Al$_9$Os$_2$Ba (P6/mmm) | r²SCAN | formation energy from the elements: -0.41 eV atom⁻¹